Computed values

| compound | system | method | remark | ballistic conductance per unit area across the (001) plane [×10¹⁵ S/m²] | ballistic conductance per unit area across the (110) plane [×10¹⁵ S/m²] | ballistic conductance per unit area across the (111) plane [×10¹⁵ S/m²] |
|---|---|---|---|---|---|---|
| maslovite (PtBiTe) | structure optimized with r2SCAN | LAK | without dispersion, so weakly bound layers or chains may lie too far apart | 0.402 | 0.374 | 0.379 |